{"compound": "Ag3PdGaO4", "space_group": "#129", "method": "DFT (r2SCAN)", "average volume per atom [Å³ per atom]": 14.5}
{"compound": "Ga2O2(SeO3)", "space_group": "#12", "method": "r2SCAN+rVV10", "average volume per atom [Å³ per atom]": 11.8}
{"compound": "LiBaLa5Mo2Tc3O18", "space_group": "#1", "method": "hybrid DFT (HSE06)", "average volume per atom [Å³ per atom]": 12.8}
{"compound": "Ba2Sb2Te5", "space_group": "#55", "method": "DFT (r2SCAN)", "average volume per atom [Å³ per atom]": 36.7}
{"compound": "YMnTe3", "space_group": "#62", "method": "r2SCAN+rVV10", "average volume per atom [Å³ per atom]": 26.6}
{"compound": "Nb2VO6", "space_group": "#136", "method": "r2SCAN+U", "average volume per atom [Å³ per atom]": 11.6}
{"compound": "Mg2MoO5", "space_group": "P-1", "method": "DFT (r2SCAN)", "average volume per atom [Å³ per atom]": 10.7}
{"compound": "Hf2MoO7", "space_group": "#2", "method": "r2SCAN+rVV10", "average volume per atom [Å³ per atom]": 11.8}
{"compound": "TiNbNi2", "space_group": "R3m", "method": "DFT (r2SCAN)", "average volume per atom [Å³ per atom]": 13.6}
{"compound": "Fe2SnGe", "space_group": "R-3m", "method": "DFT (r2SCAN)", "average volume per atom [Å³ per atom]": 17.4}
{"compound": "BaFe2TiO6", "space_group": "#156", "method": "r2SCAN+U", "average volume per atom [Å³ per atom]": 11.9}
{"compound": "NiAl2O3(O2)", "space_group": "C2/c", "method": "r2SCAN+U", "average volume per atom [Å³ per atom]": 8.8}
{"compound": "Sn2GeSi", "space_group": "#143", "method": "DFT (r2SCAN)", "average volume per atom [Å³ per atom]": 28.0}
{"compound": "CaCeBiAuO6", "space_group": "#6", "method": "DFT (r2SCAN)", "average volume per atom [Å³ per atom]": 14.3}
{"compound": "ScAlSiO5", "space_group": "#14", "method": "DFT (r2SCAN)", "average volume per atom [Å³ per atom]": 12.7}
{"compound": "Ca2La2O5", "space_group": "#147", "method": "DFT (r2SCAN)", "average volume per atom [Å³ per atom]": 15.7}